First-principles data

Task: estimate the rev-vdW-DF2 result for Ir(111)-adsorbed SiHN(C(CH$_3$)(NCH$_3$))(CH$_3$).
Answer: net Bader charge on the adsorbate 0.97 e, work function change on adsorption (one adsorbate per 1.03 nm²) -1.89 eV and highest harmonic wavenumber of the adsorbate 3092 cm-1

Q: What does r²SCAN+rVV10 give for SiH$_4$ adsorption on the bare alpha-quartz SiO$_2$(0001) slab capped by siloxane bridges (molecular adsorption, coverage 0.70 nm⁻²)?
A: The net Bader charge on the adsorbate is 0.01 e and the vacuum level shift on adsorption is 0.02 eV.

Q: What does rev-vdW-DF2 give for Sc(CH$_3$NC(CH$_3$)NCH$_2$) on the Al/Sc-terminated Al$_3$Sc(111) surface?
A: The net Bader charge on the adsorbate is 0.05 e, the work function change on adsorption (one adsorbate per 1.16 nm²) is -1.28 eV and the highest harmonic wavenumber of the adsorbate is 3051 cm-1.

Task: estimate the r²SCAN+rVV10 result for the NH adsorption complex on clean Ru(0001) (molecular adsorption, coverage 0.99 nm⁻²).
Answer: net Bader charge on the adsorbate -0.69 e, work function change on adsorption -0.30 eV and magnitude of the adsorbate's Hirshfeld spin moment 0.00 μB

Q: What does rev-vdW-DF2 give for adsorbed CH$_3$CH$_2$CH$_2$C on Al-terminated Al$_3$Ti(110)?
A: The net Bader charge on the adsorbate is -1.76 e, the work function change on adsorption (one adsorbate per 1.4 nm²) is -0.18 eV and the highest harmonic wavenumber of the adsorbate is 2999 cm-1.

Q: What does r²SCAN+rVV10 give for SiMe3F adsorbed on Si(100)-(2×1), with one Cl on each dimer atom (molecular adsorption, coverage 0.85 nm⁻²)?
A: The net Bader charge on the adsorbate is 0.00 e and the vacuum level shift on adsorption is -0.12 eV.

Q: What does rev-vdW-DF2 give for CH$_3$C(N)NCH$_2$* on Cu(111)?
A: The net Bader charge on the adsorbate is -0.61 e, the work function change on adsorption (one adsorbate per 0.9 nm²) is -1.29 eV and the highest harmonic wavenumber of the adsorbate is 3108 cm-1.

Task: estimate the r²SCAN+rVV10 result for SiH3Cl adsorbed on hydroxylated monoclinic HfO2(-111), with 2.3 terminal OH and 2.3 bridging OH per nm² (coverage 0.76 per nm², intact) (remark: partly dissociated, with a bond stretched by over 18%; at best metastable, as a reacted form is lower in r2SCAN+rVV10).
Answer: net Bader charge on the adsorbate 0.14 e and vacuum level shift on adsorption 0.19 eV

Task: estimate the rev-vdW-DF2 result for SiBrI adspecies on the Si termination of tetragonal MoSi$_2$(112).
Answer: net Bader charge on the adsorbate -0.14 e, work function change on adsorption (one adsorbate per 1.24 nm²) 0.28 eV and highest harmonic wavenumber of the adsorbate 423 cm-1

Q: What does rev-vdW-DF2 give for Ni(cyclo[CCHCHCHCH])Cp adsorbed on Ni/Si-terminated NiSi(111)?
A: The net Bader charge on the adsorbate is -1.81 e, the work function change on adsorption (one adsorbate per 1.54 nm²) is -0.73 eV and the highest harmonic wavenumber of the adsorbate is 3126 cm-1.

Task: estimate the rev-vdW-DF2 result for atomic C adsorbed on Al/Ni-terminated NiAl(110).
Answer: net Bader charge on the adsorbate -1.85 e, work function change on adsorption (one adsorbate per 0.94 nm²) -0.02 eV and highest harmonic wavenumber of the adsorbate 730 cm-1

Q: What does rev-vdW-DF2 give for adsorbed CCCC on Si-terminated NiSi$_2$(111) (remark: the surface itself rearranges)?
A: The net Bader charge on the adsorbate is -3.56 e, the work function change on adsorption (one adsorbate per 1.15 nm²) is 0.05 eV and the highest harmonic wavenumber of the adsorbate is 1448 cm-1.